| compound | symmetry | method | result |
|---|---|---|---|
| La2BiRhO6 | P21/c | r2SCAN | electron mass (along a) 0.45 m_e; electron mass (along b) 0.67 m_e; electron mass (normal to the ab plane) 29 m_e |
| KCa₂Cd₂Sb₃ | Pnma | r²SCAN+rVV10 | electron mass (along b) 0.12 m_e; electron mass (along c) 0.45 m_e; electron mass (along a) 0.90 m_e |
| Ba5HfN4F2 | Amm2 | r2SCAN | electron mass (along b) 0.45 m_e; electron mass (along a) 0.57 m_e; electron mass (along c) 1.2 m_e |
| C₄H₁₂F₂Ga₂N₂O₈P₂ | P1̄ | r²SCAN+rVV10 | electron mass (at 14° from [1−10]) 0.57 m_e; electron mass (at 27° from the normal to the bc plane) 0.65 m_e; electron mass (at 11° from c) 1.1 m_e |
| NaTi₄O₈ | P1̄ | r²SCAN+U | electron mass (along [01−1]) 5.9 m_e; electron mass (at 20° from a) 15 m_e; electron mass (at 19° from [111]) 18 m_e |
| AgCoInF6 | P-31c | r²SCAN+U | electron mass (in the ab plane) 0.50 m_e; electron mass (along c) 0.56 m_e |
| MgMn₂Br₆ | C2/m | r²SCAN+U+rVV10 | electron mass (along b) 0.66 m_e |
| Rb₂LiLuSb₂ | Ibam | r²SCAN+rVV10 | electron mass (along c) 0.63 m_e; electron mass (along a) 1.6 m_e; electron mass (along b) 5.9 m_e |
| MgFeVMo3O14 | P21 | r²SCAN+U | electron mass (along b) 8.8 m_e; electron mass (along [101]) 15 m_e |
| C₁₃H₉NO₃ | P1̄ | r²SCAN+rVV10 | electron mass (at 9° from [110]) 15 m_e; electron mass (at 6° from [1−10]) 24 m_e |
| NaYIn₄S₈ | R3m | r2SCAN | electron mass (in the ab plane) 0.18 m_e; electron mass (along c) 0.14 m_e |
| PbPtBr₆ | C2/c | r²SCAN+rVV10 | electron mass (along b) 1.1 m_e; electron mass (at 5° from the normal to the ab plane) 1.1 m_e; electron mass (at 5° from a) 3.8 m_e |
| Hg₃NpSe₂Cl₆ | C2/m | r²SCAN+rVV10 | electron mass (along b) 4.4 m_e; electron mass (at 3° from [10−1]) 4.6 m_e; electron mass (at 20° from the normal to the ab plane) 19 m_e |
| CaICl | C2/m | r²SCAN+rVV10 | electron mass (at 8° from the normal to the bc plane) 3.8 m_e; electron mass (across that direction) 0.86 m_e |
| KCd4AsP2 | R-3m | r²SCAN+rVV10 | electron mass (in the ab plane) 0.043 m_e; electron mass (along c) 0.23 m_e |
| NaMnF₄ | P2₁/c | r²SCAN+U | electron mass (at 19° from c) 6.1 m_e; electron mass (along b) 12 m_e; electron mass (at 19° from the normal to the bc plane) 17 m_e |
| SnGeO3 | R-3 | r²SCAN+rVV10 | electron mass (in the ab plane) 0.69 m_e; electron mass (along c) 3.9 m_e |
| CsCd₃Br₇ | C2/m | r²SCAN+rVV10 | electron mass (along b) 0.28 m_e; electron mass (at 21° from [101]) 0.32 m_e; electron mass (at 2° from [10−1]) 0.45 m_e |
| Li₂RuTeO₆ | Pnn2 | r2SCAN | electron mass (along b) 2.5 m_e; electron mass (along c) 4.7 m_e; electron mass (along a) 12 m_e |
| AgCu₂SiF₈ | P1̄ | r2SCAN | electron mass (at 15° from [10−1]) 14 m_e; electron mass (at 11° from b) 30 m_e |
| Rb₂Na₂P₂Se₆ | C2/m | r²SCAN+rVV10 | electron mass (along b) 0.61 m_e; electron mass (at 3° from the normal to the bc plane) 0.62 m_e; electron mass (at 3° from c) 2.5 m_e |
| C₉H₁₄ClNO₆ | C2/c | r²SCAN+rVV10 | electron mass (along b) 4.2 m_e; electron mass (at 16° from [10−1]) 5.0 m_e; electron mass (at 9° from [101]) 9.7 m_e |
| C₁₃H₁₃N₃O₂S | P1̄ | r²SCAN+rVV10 | electron mass (along b) 2.9 m_e; electron mass (at 6° from [1−11]) 30 m_e; electron mass (at 7° from [10−1]) 42 m_e |
| C4H8CoO7 | P-1 | r²SCAN+U+rVV10 | electron mass (at 16° from the normal to the ab plane) 1.9 m_e; electron mass (at 6° from a) 7.1 m_e |
| LiLaGeO₄ | Pbcn | r2SCAN | electron mass (along b) 0.55 m_e; electron mass (along a) 0.59 m_e; electron mass (along c) 0.66 m_e |
| CsK₂BS₃ | Pmmn | r²SCAN+rVV10 | electron mass (along c) 0.44 m_e; electron mass (along a) 0.54 m_e; electron mass (along b) 0.64 m_e |
| BaMg₂As₂ | I4/mmm | r²SCAN+rVV10 | electron mass (in the ab plane) 0.32 m_e; electron mass (along c) 0.35 m_e |
| C₁₃H₁₁N₇O₃ | P2/c | r²SCAN+rVV10 | electron mass (along a) 3.4 m_e; electron mass (along b) 27 m_e |
| RaHgBr4 | I41/amd | r²SCAN+rVV10 | electron mass (in the ab plane) 0.41 m_e; electron mass (along c) 0.26 m_e |
| C₁₀H₁₄Cl₄N₄Zn | C2/c | r²SCAN+rVV10 | electron mass (at 18° from a) 5.1 m_e; electron mass (along b) 6.0 m_e; electron mass (at 18° from the normal to the ab plane) 9.9 m_e |
| BP₂H₅ | P1 | r²SCAN+rVV10 | electron mass (at 11° from [1−1−1]) 0.61 m_e; electron mass (at 17° from [111]) 1.2 m_e; electron mass (at 19° from b) 1.9 m_e |
| Ba₅Bi₅O₁₃ | C2 | r2SCAN | electron mass (at 8° from [101]) 0.43 m_e; electron mass (along b) 1.1 m_e; electron mass (at 22° from a) 4.2 m_e |